## gas-phase dissociative ionization e⁻ + Mo(NMe2)4 → Mo(NMe2)3⁺ + NMe2 + 2 e⁻
ωB97M-V//ωB97X-D3(BJ) results
remark: not checked against measurements; a ground state's spin is unsure
thermochemical threshold at 0 K: 8.72 eV

## reaction CH2=NH(g) + e⁻ → HCNH(g) + H⁻(g), parent molecule: methanimine
B2GP-PLYP-D3(BJ)//ωB97X-D3(BJ) results
remark: not checked against measurements
thermochemical threshold at 0 K: 3.45 eV

## dissociative electron attachment to gas-phase MoCl4Br yielding Cl⁻ and MoCl3Br
B2GP-PLYP-D3(BJ)//ωB97X-D3(BJ) results
remark: not checked against measurements
thermochemical threshold at 0 K: -1.47 eV

## InHF⁺ + H + 2e⁻ channel in electron ionization of gaseous InH2F
r²SCAN-D4//ωB97X-D3(BJ) results
remark: not checked against measurements
thermochemical threshold at 0 K: 10.59 eV

## electron-induced heterolytic cleavage TaCl2(OH) → TaCl(OH)⁺ + Cl⁻ in the gas phase
PBE0-D3(BJ)//ωB97X-D3(BJ) results
remark: not checked against measurements; a ground state's spin is unsure
thermochemical threshold at 0 K: 8.57 eV

## the gas-phase dissociative electron attachment e⁻ + SiClBr2I → SiClBr2⁻ + I
PBE0-D3(BJ)//ωB97X-D3(BJ) results
remark: not checked against measurements
thermochemical threshold at 0 K: 0.03 eV

## gas-phase dissociative ionization e⁻ + Al(MeCp) → Al⁺ + MeCp + 2 e⁻
B2GP-PLYP-D3(BJ)//ωB97X-D3(BJ) results
remark: not checked against measurements
thermochemical threshold at 0 K: 9.80 eV

## dissociative attachment of a free electron to BiOF (gas phase, products BiF⁻ and O)
B2GP-PLYP-D3(BJ)//ωB97X-D3(BJ) results
remark: not checked against measurements
thermochemical threshold at 0 K: 2.36 eV

## gas-phase dissociative electron attachment e⁻ + InH2(NHMe) → InH(NHMe) + H⁻
CCSD(T)//ωB97X-D3(BJ) results
remark: not checked against measurements
thermochemical threshold at 0 K: 2.35 eV

## the gas-phase dissociative electron attachment e⁻ + HfCl(NH2)3 → HfCl(NH2)2⁻ + NH2
ωB97M-V//ωB97X-D3(BJ) results
remark: not checked against measurements
thermochemical threshold at 0 K: 4.11 eV

## the gas-phase dissociative electron attachment e⁻ + Ti(CF3)(OMe)3 → Ti(OMe)3⁻ + CF3
r²SCAN-D4//ωB97X-D3(BJ) results
remark: not checked against measurements
thermochemical threshold at 0 K: 2.71 eV

## appearance of H⁺ from gaseous Si2H3 under electron impact (co-products: SiHSiH + 2 e⁻), parent molecule: disilenyl radical
B2GP-PLYP-D3(BJ)//ωB97X-D3(BJ) results
remark: not checked against measurements
thermochemical threshold at 0 K: 15.74 eV

## gas-phase dissociative ionization e⁻ + Hf(SiH3)(OMe)3 → Hf(SiH3)(OMe)2⁺ + OCH3 + 2 e⁻
ωB97M-V//ωB97X-D3(BJ) results
remark: not checked against measurements
thermochemical threshold at 0 K: 11.47 eV

## dissociative (e,2e) ionization of gas-phase WF5(NCO) to NCO⁺ and neutral WF5
ωB97M-V//ωB97X-D3(BJ) results
remark: not checked against measurements
thermochemical threshold at 0 K: 15.22 eV

## dissociative electron attachment to gas-phase RuOBr yielding O⁻ and RuBr
B2GP-PLYP-D3(BJ)//ωB97X-D3(BJ) results
remark: not checked against measurements; a ground state's spin is unsure
thermochemical threshold at 0 K: 3.44 eV

## gas-phase ion-pair formation e⁻ + Zr(SMe)4 → Zr(SMe)3⁺ (rearranged) + SMe⁻ + e⁻
r²SCAN-D4//ωB97X-D3(BJ) results
remark: not checked against measurements
thermochemical threshold at 0 K: 8.12 eV

## gas-phase dissociative electron attachment e⁻ + GaMe(OMe)2 → Ga(OMe)2 + CH3⁻
ωB97M-V//ωB97X-D3(BJ) results
remark: not checked against measurements
thermochemical threshold at 0 K: 3.21 eV

## the gas-phase dissociative ionization e⁻ + Si(SiH3)F2 → Si(SiH3)F⁺ + F + 2 e⁻
PBE0-D3(BJ)//ωB97X-D3(BJ) results
remark: not checked against measurements
thermochemical threshold at 0 K: 13.53 eV

## MnF⁺ + O + 2e⁻ channel in electron ionization of gaseous MnOF
r²SCAN-D4//ωB97X-D3(BJ) results
remark: not checked against measurements
thermochemical threshold at 0 K: 12.41 eV

## gas-phase dissociative ionization e⁻ + InMe3(NMe3) → InMe3 + NMe3⁺ + 2 e⁻
B2GP-PLYP-D3(BJ)//ωB97X-D3(BJ) results
remark: not checked against measurements
thermochemical threshold at 0 K: 8.59 eV

## the gas-phase dissociative ionization e⁻ + InCl2(PH3) → InCl2 + PH3⁺ + 2 e⁻
r²SCAN-D4//ωB97X-D3(BJ) results
remark: not checked against measurements
thermochemical threshold at 0 K: 10.15 eV

## gas-phase dissociative ionization e⁻ + SiMe2Br2 → SiMeBr2⁺ + CH3 + 2 e⁻
B2GP-PLYP-D3(BJ)//ωB97X-D3(BJ) results
remark: not checked against measurements
thermochemical threshold at 0 K: 10.91 eV

## gas-phase ion-pair formation e⁻ + SnMe(NH2)2 → Sn(NH2)2⁺ + CH3⁻ + e⁻
r²SCAN-D4//ωB97X-D3(BJ) results
remark: not checked against measurements
thermochemical threshold at 0 K: 9.26 eV

## gas-phase dissociative ionization e⁻ + BeMe → Be⁺ + CH3 + 2 e⁻
r²SCAN-D4//ωB97X-D3(BJ) results
remark: not checked against measurements
thermochemical threshold at 0 K: 11.17 eV

## gas-phase ion-pair formation e⁻ + InMe2(NH2) → InMe2⁺ + NH2⁻ + e⁻
r²SCAN-D4//ωB97X-D3(BJ) results
remark: not checked against measurements
thermochemical threshold at 0 K: 8.41 eV

## gas-phase dissociative ionization e⁻ + SnEt → Sn + C2H5⁺ + 2 e⁻
ωB97M-V//ωB97X-D3(BJ) results
remark: not checked against measurements; an atom's spin-orbit lowering may be too small
thermochemical threshold at 0 K: 10.03 eV

## gas-phase dissociative electron attachment e⁻ + Mo(iPr)Cl5 → MoCl5 + iPr⁻
B2GP-PLYP-D3(BJ)//ωB97X-D3(BJ) results
remark: not checked against measurements
thermochemical threshold at 0 K: 1.04 eV

## gas-phase dissociative ionization e⁻ + SiHMe(OEt)2 → SiMe(OEt)2⁺ + H + 2 e⁻
ωB97M-V//ωB97X-D3(BJ) results
remark: not checked against measurements
thermochemical threshold at 0 K: 9.72 eV

## gas-phase dissociative electron attachment e⁻ + Zn(allyl)Me → Zn(allyl) + CH3⁻
B2GP-PLYP-D3(BJ)//ωB97X-D3(BJ) results
remark: not checked against measurements
thermochemical threshold at 0 K: 3.00 eV

## appearance of Br⁺ from gaseous SOBr under electron impact (co-products: SO + 2 e⁻)
B2GP-PLYP-D3(BJ)//ωB97X-D3(BJ) results
remark: not checked against measurements
thermochemical threshold at 0 K: 13.37 eV

## gas-phase dissociative electron attachment e⁻ + GaMe(OEt) → GaMe + OEt⁻
B2GP-PLYP-D3(BJ)//ωB97X-D3(BJ) results
remark: not checked against measurements
thermochemical threshold at 0 K: 0.76 eV

## the gas-phase ion-pair formation e⁻ + ZrCpF → ZrF⁺ + Cp⁻ + e⁻
B2GP-PLYP-D3(BJ)//ωB97X-D3(BJ) results
remark: not checked against measurements
thermochemical threshold at 0 K: 9.69 eV